DFT (PBEsol) predicts that La2YIn3Se6 [C2/m] has a formation energy of -1.3 eV/atom.
hybrid DFT (HSE06) gives the (110) surface of Ag3CuAl2 [P4mm] (8.6 Å film) a density of states within about 0.2 eV of the Fermi level of 0.256 states/eV per atom.
DFT-LDA predicts that Zr4AlFe15Au4 [R3m] has a density of states within about 0.4 eV of the Fermi level of 0.943 states/eV per atom, a spin polarisation near the Fermi level of -37.88 % and a largest spin moment on one atom of 2.068 μB.
hybrid DFT (HSE06) predicts that the NaBi2NbO6(010) surface [P2_1/c] (9.1 Å film) has an electron affinity of 2.9 eV.
DFT (PBEsol) gives ZnCu2Al2Te6 [P1] a formation energy of -0.2 eV/atom.
PET-OMAD-S+D3(BJ) (machine-learned potential) gives In2Te5 [Cmc2_1] a shear modulus (Hill average) of 14.85 GPa, a Young's modulus (Hill average) of 38.41 GPa, a highest zone-centre vibration of the computed cell of 200.5 cm⁻¹ and a Poisson's ratio (Hill average) of 0.293.
AM05 predicts that the point defect Ga_B (site 2 of 2) in LiZnBO3 [P-1] (1 in 8) (remark: doubtful: it includes the strain energy of another functional's geometry) has a substitution energy of 2.6 eV.
HSE12s predicts that Ru6Al5P [Immm] has a calculated band gap of 0.0 eV.
hybrid DFT (HSE06) gives the NpCl3(0001) surface [P6_3/m] (6.3 Å film) an ionization potential of 5.7 eV.
hybrid DFT (HSE06) gives the point defect Vac_Sb^{0} in ordered CaAuAs0.5Sb0.5 [P3m1] (24-atom cell, from the pure elements) (remark: doubtful: it includes the strain energy of another functional's geometry) a formation energy of 1.2 eV.
DFT-LDA predicts that the point defect Bi_Mo (site 2 of 3) in ordered MoSe1.5Te0.5 [Imm2] (25% Bi) (remark: doubtful) has a net spin moment of the cell of 0.269 μB and a largest spin moment on one atom of 0.130 μB.
r2SCAN+D3(BJ) gives In6TeS2Se3 [Cm] a mean spacing of the layers of 8.507 Å.
hybrid DFT (HSE06) gives Fe6CoPt2Ni [P4mm] (remark: doubtful: it includes the strain energy of another functional's geometry) a formation energy of -0.3 eV/atom.
AM05 gives ordered Cs0.25Rb0.75Au [R-3m] (remark: doubtful: it includes the strain energy of another functional's geometry) a formation energy of -0.1 eV/atom.
DFT (PBEsol) predicts that Au8Ag3 [C2/m] (remark: without LO-TO splitting) has a highest zone-center phonon of 156 cm-1.
sX-LDA predicts that Ca8BiSbTe4Br2 [C222] has a calculated band gap of 0.8 eV.